First-principles data

an O vacancy with added H near the interface of monoclinic HfO2(001) on amorphous SiO2, 0.2 Å into the monoclinic HfO2 from interface 1 | r²SCAN (remark: one site in one model; a metastable level in HSE06; the defect moves or rebonds away from this site; includes a wider rearrangement of the stack; its depth differs with its charge; the same calculation in HSE06 missed its lab check) | CTL (+1/0) relative to the m-HfO2 VBM 4.37 eV | CTL (0/-1) relative to the m-HfO2 VBM 3.18 eV